Simulation summary

HSE06 run on ordered Hf0.5Zr0.5O2 (Pc), complex of Hf-site Ta and Hf-site Sc (Ta_Hf–Sc_Hf), polar orthorhombic phase, Hf and Zr in alternate (001) planes, charge -1, spin 1/2, about C1 symmetry, nucleus: O with 1 Ta at 2.05 Å, 1 Zr at 2.13 Å and 1 Hf at 2.15 Å, 2.05 Å from the atom with the most spin finished: p-orbital spin population in the atom's PAW sphere = 0.003 electrons
r2SCAN+rVV10 run on α-cristobalite SiO2(101) with 4.9 single silanols per nm², band of the O-H stretch of weakly hydrogen-bonded OH bonded to Si (one mode per cell) at the reacting site after the step O-HfCl3* + H2Se → O-HfCl2(SeH)* + HCl (earlier: HfCl4 binds at O-H and loses Cl as HCl), 1.6 nm² cell (remark: not checked against measurements; the product may have lower forms) finished: surface-normal component of the infrared intensity per cell = 220 km/mol
HSE06 run on monoclinic HfO2 (P2_1/c), complex of a Li interstitial defect and Hf-site Ba (Li_i–Ba_Hf), charge 0, spin 1/2, about C1 symmetry, nucleus: O with 3 Hf at 2.04 to 2.12 Å, 2.63 Å from the atom with the most spin (remark: this charge is never the stable one) finished: oxygen-17 hyperfine interaction tensor eigenvalue closest to zero = -2.46 MHz, intermediate-magnitude principal value of the ¹⁷O hyperfine tensor = -2.62 MHz, largest-magnitude principal value of the ¹⁷O hyperfine tensor = -16.7 MHz, core-polarisation term of the isotropic ¹⁷O HFCC = 3.70 MHz
transition-state theory on HSE06-D3(BJ)//r2SCAN+rVV10 with a CCSD(T) cluster correction run on Si(100)-(2×1), with one Cl on each dimer atom, etch step (*Si)2SiCl2 + Br(g) → (*Si)SiBrCl2 + *Si• (Br• breaking the Si-Si back bond; once the site has reacted with 1 Cl2), 1.18 nm² cell (remark: this method missed its lab check on barriers; includes the strain of a crowded layer; semilocal DFT tends to lower or remove radicals' barriers; the path was followed in a higher electronic state) finished: log10 k (k in s⁻¹) at 25 °C, starting from the adsorbed state = 6.9, log10 k (k in s⁻¹) at 250 °C, starting from the adsorbed state = 9.1
HSE06 run on threefold-coordinated Si atom (O_3≡Si•) near the interface of SiO2 on Si(001) (model 3), 3.6 Å into the amorphous SiO2 from interface 2, total charge 0, reaction: Si-H + HCl → Si-Cl + H2 (remark: one path at one site in one model; not checked against measurements) finished: Ea (forward) = 1.67 eV, barrier height for the reverse reaction = 2.06 eV, energy of reaction (final minus initial state) = -0.39 eV
RPBE//r2SCAN+rVV10 run on clean Cu(100) surface after uptake of 11.8 S atoms/nm², reaction 1/2 S2(g) → S(surface), lateral cell area of 1.01 nm² (remark: r2SCAN+rVV10 missed its lab check; a rebuilt layer, which a real surface needn't reach) finished: average ΔE of reaction over the coverage range from zero to the present coverage = -1.26 eV, mean ΔE_rxn from 7.9 nm⁻² up to this coverage = -0.93 eV
binary-encounter-Bethe (BEB) theory on Hartree-Fock orbitals with an ωB97M-V threshold run on gaseous NO, name: nitric oxide (remark: this method missed its lab check) finished: maximum total electron-impact ionization cross section = 2.72 Å²
r2SCAN on r2SCAN+rVV10 geometries run on a free-standing (010) film of 6 cation layers cut from polar orthorhombic (Pca21) HfO2, polar axis c, 2×1 cell, bare, doped with 2 Al for Hf and 1 O vacancy per 53 Å² cell, dopants in the middle layers (remark: not checked against measurements; the doped film is only metastable) finished: ΔE_sol vs. corundum and monoclinic HfO2 = 0.618 eV per Al
r2SCAN + a Boltzmann size-effect model run on HfAu3 (Pmmn), (001) top surface, current along [100], single crystal with fully diffuse surfaces, with the a axis shorter than b (remark: not checked against measurements; its bulk resistivity comes from a calculation that missed its lab check) finished: 295 K resistivity of a square nanowire, 5 nm × 5 nm cross-section = 59.7 uOhm cm, 295 K resistivity of a square nanowire, 10 nm × 10 nm cross-section = 39.6 uOhm cm, 295 K resistivity of a square nanowire, 20 nm × 20 nm cross-section = 29.9 uOhm cm
HSE06 run on 4H-CSi (P6_3mc), complex of Si-site Ti and antisite C on the Si sublattice (Ti_Si–C_Si), 4H polytype, charge -1, spin 1/2, on the quasi-cubic site of Si and the quasi-cubic site of Si, about C1 symmetry, nucleus: Si with 4 C at 1.83 to 1.90 Å, 3.03 Å from the atom with the most spin finished: spin density integrated over the atom's Voronoi cell = 0.010 electrons, site-projected net spin of s character (PAW sphere) = 0.004 electrons, p-orbital spin population in the atom's PAW sphere = 0.001 electrons, Nd↑ − Nd↓ in the atom's PAW sphere = 0.003 electrons
r2SCAN molecular dynamics run on Ru(0001), with a quarter layer of O in hcp hollows (2×2), recoil ejection of Ru from the surface, Ru kicked along the outward surface normal with 8.108 eV, bonded by 9 Ru-Ru bonds, 1.23 Å beneath the topmost atom, 1.01 nm² supercell, T = 0 K, single trajectory finished: instantaneous Ek of Ru in the surface-normal direction at 142.87 fs = 0.95 eV, instantaneous Ek of Ru in the surface-normal direction at 181.87 fs = 0.75 eV
TASK on r2SCAN geometries run on GaP (F-43m) with Ge replacing 1.56% of the P atoms (3.9×10²⁰ cm⁻³), periodic dopants in charge state q = 0, undoped lattice parameters from r2SCAN, w/o SOC (remark: not checked against measurements) finished: EV − EF (undoped host with the same number of holes in jellium) = 0.145 eV
rev-vdW-DF2 on r2SCAN+rVV10 geometries run on glassy ZrSiO4, reaction Si-O + NH3 → Si-NH2 + H-O of one molecule with one Si-O bond, local environment of one typical 1.68 Å bond: 4 O around the attacked Si, 2 Si and 1 Zr around the leaving O, whose remaining bonds make 87° and 123° with that bond (remark: barely checked against measurements; a learned potential made the glass; other bonds change too; probably about 0.2 eV too low, to judge by coupled cluster on molecules; the search is unsure in glasses with a metal; the highest of 3 saddles; a higher saddle may lie on the way) finished: relative TS energy ΔETS (w.r.t. the gas-phase reactant and guest-free glass) = 2.15 eV
HSE06 run on cubic InP (F-43m), Ta_i diffusion, path: the lowest for long-range travel, charge +4 finished: migration barrier Em = 2.01 eV
HSE06 run on amorphous SiO2 film on amorphous InGaZnO4, Zn atom (bonded to 4 O at 1.92 to 2.08 Å; 4.5 Å from the defect's centre; 1.4 Å into the amorphous SiO2 from the interface) at an O vacancy with added N (charge +5; 2.1 Å into the amorphous InGaZnO4 from the interface) in a stack (remark: one small model of the interface; includes a wider rearrangement of the stack; an unsure alignment; atoms move off their sites; the passivant doesn't stay bonded at the defect) finished: net charge on Zn from ground-state IAO population analysis = 1.55 e
r2SCAN+rVV10 run on Si0.5Ge0.5(100)-(2×1), with one Cl on each dimer atom, etch step (*Si)SiCl3 → *SiCl + SiCl2(g) (SiCl2 leaving; once the site has reacted with 2 Cl2), at the Si that starts bonded to Cl at 2.05, Cl at 2.05, Cl at 2.06 and Si at 2.46 Å, whose 2.06 Å bond breaks, whose 2.46 Å bond breaks, 1.22 nm² cell (remark: this method missed its lab check on barriers; includes the strain of a crowded layer; may include the relief of strain in an etched pit; one random arrangement of the alloy) finished: reverse activation energy relative to the adsorbed products = 0.11 eV
HISS run on an N dangling bond (backed by two Si) near the interface of Si2N2O on Si(001), 0.9 Å into the amorphous Si2N2O from interface 1, total charge +1, reaction: N-H → bare N + H in a nearby bond (remark: one path at one site in one model; the atom ends bonded to another, not bare; an end point may not be fully relaxed; not checked against measurements) finished: relative energy of the final state, referenced to the neutral passivated site and a Si VBM hole = 1.92 eV
BEEF-vdW on rev-vdW-DF2 geometries run on hydroxylated alpha-Al2O3(1-102), 4.1 terminal OH nm⁻² and 4.1 bridging OH nm⁻², ordered monolayer of the aminosilane C12H29NSi (O-H* + R-SiMe2(NMe2) → O-SiMe2R* + HNMe2, R = octyl) (remark: this kind of calculation missed its lab check) finished: more stable of the coverages 2.05 and 2.74 by energy per molecule = 2.05 molecules/nm²
r2SCAN ΔSCF on r2SCAN+rVV10 geometries run on bare β-Si3N4 (0001) surface, F atom (bonded to C; one of 2 alike) of intact adsorbed CHF3, adsorbed at an areal density of 0.67/nm² (remark: not checked against measurements; the surface is metastable, as it has a lower form; at best metastable, as a reacted form is lower) finished: initial-state contribution to the F 1s core-level shift relative to F bonded to C in gas-phase CHF3 = 2.03 eV
r2SCAN ΔSCF on r2SCAN+rVV10 geometries run on hydroxylated hexagonal La2O3(0001) (10.0 OH/nm²), C atom (bonded to H and 2 C) of intact adsorbed hexafluoroacetylacetone (enol), adsorbed at an areal density of 0.83/nm² (remark: not checked against measurements; one of several forms of this termination; the surface is metastable, as it has a lower form; a bond of the surface opens; a little less sure, as it converged slowly) finished: C 1s core-level shift (CLS) referenced to C bonded to H and 2 C atoms in gas-phase hexafluoroacetylacetone (Hhfac) = -3.97 eV, final-state (screening) part of the C 1s shift (relative to C bonded to H and 2 C in gaseous Hhfac) = -1.36 eV
r2SCAN+rVV10 on rev-vdW-DF2 geometries run on adsorbate-free W(110) surface, ordered monolayer of the thiol C11H25NS (R-SH → RS* + ½ H2, R = 11-aminoundecyl), Γ = 4.72 molecules nm⁻², 1/cell (remark: not checked against measurements) finished: per-molecule reaction energy ΔEr (from the uncoated surface and gaseous reactant, ΔEr < 0 favorable) = -3.49 eV, bare-substrate work function = 5.02 eV
HSE06 on r2SCAN geometries run on amorphous 2:1:3 indium-gallium-zinc oxide, Zn atom (bonded to 4 O; 2.71 Å from the defect) at an O vacancy holding two H (charge +2; as one H on metal and a hydroxyl; the missing O was bonded to 3 In and 1 Zn; nearest metals In at 2.1 Å, In at 2.1 Å, Zn at 2.5 Å, In at 2.6 Å and Zn at 3.2 Å) (remark: such values missed their lab check; a learned potential made the glass) finished: nuclear quadrupole coupling constant C_Q of ⁶⁷Zn = 27.5 MHz
r²SCAN run on cubic Ni3Si (Pm-3m), L1_2 phase, under uniaxial tensile stress along [111] (remark: past the first instability in r2SCAN) finished: tensile stress (true) at 25% extension = 33.8 GPa, tensile stress (true) at 27.5% extension = 33.1 GPa
binary-encounter-Bethe (BEB) theory on G0W0 levels//ωB97X-D3(BJ) run on gaseous SiMe3(CH2tBu), name: trimethyl(neopentyl)silane (remark: not checked against measurements) finished: position of the maximum in the electron ionisation cross-section = 70 eV
r2SCAN ΔSCF run on alpha-GaN, complex of Ga-site In and Ga-site B (In_Ga–B_Ga), charge 0, atom: In with 4 N at 2.10 to 2.14 Å, part of the defect (remark: such values missed their lab check, which had only other elements) finished: In 3d core-level shift with respect to In_Ga in the 0 charge state = 0.06 eV, initial-state In 3d binding-energy shift with respect to the In_Ga defect with charge 0 = 0.07 eV, In 3d XPS shift due to final-state effects (referenced to indium substituting for gallium in the 0 charge state) = -0.01 eV
r²SCAN run on Cu in place of W at the WSi2(110) (tetragonal) / TiN(111) (N-terminated) coincidence interface, areal solute density 1/0.71 nm⁻², commensurate 4:9 surface cells, θ = 0.2°, ε(TiN) = 1.2%, 0.4% (remark: not checked against measurements; an idealized interface, with no sites tried inside the TiN; the fracture surfaces are metastable) finished: EFS^seg, bulk WSi2 substitutional site to WSi2 fracture surface (negative if bound) = -4.17 eV
r2SCAN ΔSCF on r2SCAN+rVV10 geometries run on hydroxyl-terminated wurtzite ZnO(0001) with bridging OH at a surface density of 5.6 nm⁻², F atom (bonded to Zn of the surface; accepting 2 H bonds from O) of reacted NF3 (split into NO (with O from the slab, on O) and 3 × F (on Zn)), adsorbed at an areal density of 0.92/nm² (remark: its lab check passed, but had no case like this; the slab has an unscreened polarization field; the slab's own field lowers the top's lines by roughly 0.2 eV against the substrate's; other products may be lower) finished: binding energy Eb of the fluorine 1s level with respect to the vacuum level of the surface without adsorbates (calibrated to one measured line) = 687.65 eV
r²SCAN run on Ta at the coincidence interface of Ir(111) with O-terminated α-quartz SiO2(0001), most stable interstitial site, one solute atom per 0.83 nm², matched at 13:4 surface cells, rotated by 13.9°, SiO2 strained by -0.4% and -0.4% (remark: not checked against measurements; an idealized interface, with no sites tried inside the SiO2; the partner has distorted; may depend strongly on the coverage) finished: segregation energy ΔE_seg from a bulk Ir substitutional site (negative if bound) = -2.46 eV
PBEsol ΔSCF on HSE06 geometries run on fully strained Si0.5Ge0.5 epilayer on (001)-oriented silicon, Ge atom (bonded to 1 Si at 2.41 Å and 2 Ge at 2.46 to 2.53 Å; 2.0 Å from the defect's centre; 4.8 Å into the Si0.5Ge0.5 from the interface) at a Ge vacancy (charge -1; spin moment 1 μB; 3.5 Å into the Si0.5Ge0.5 from the interface) in a stack (remark: atoms' shifts narrowly missed their lab check; one small model of the interface; the mean of any spin-split line) finished: Ge 2p chemical shift relative to the same atom in the absence of the defect = -0.69 eV
r2SCAN with a full core hole run on amorphous ternary oxide containing gallium and zinc in a mole ratio of 1 to 1, O atom (neighbours Ga at 1.83 Å (which has 4 O), Zn at 1.92 Å (4 O), Zn at 2.00 Å (3 O); 3.23 Å from the defect) at an O vacancy (charge 0; the missing O was bonded to 4 Zn; nearest metals Zn at 1.8 Å, Zn at 1.8 Å, Zn at 1.9 Å, Zn at 3.0 Å and Ga at 3.3 Å) (remark: such values missed their lab check; a learned potential made the glass) finished: defect-induced shift of the same atom's O K-edge onset = -0.70 eV, centre-of-gravity shift of the O K-edge absorption spectrum with respect to the same atom in the defect-free cell = 0.04 eV
r2SCAN+rVV10 run on 2H-MoSe2, Mo-site Li (Li_Mo) finished: r_min(Li–Se), charge state q = +1 = 2.54 Å, lithium displacement from the lattice site in the +1 charge state = 0.15 Å, r_min(Li–Se), charge state q = -1 = 2.56 Å, lithium displacement from the lattice site in the -1 charge state = 0.07 Å
LAK on r2SCAN geometries run on amorphous 2:3:1 indium-gallium-zinc oxide, O atom (bonded to 2 In, 1 Ga and 1 Zn; 2.83 Å from the defect) at interstitial H (charge -1; as H on metal; nearest metals Zn at 1.6 Å, Zn at 1.8 Å, In at 2.6 Å, Ga at 3.1 Å and Ga at 3.4 Å) (remark: such values missed their lab check; a learned potential made the glass; usually not the lowest form at this charge; includes a lasting rearrangement of the glass) finished: NQCC C_Q for ¹⁷O = -1.74 MHz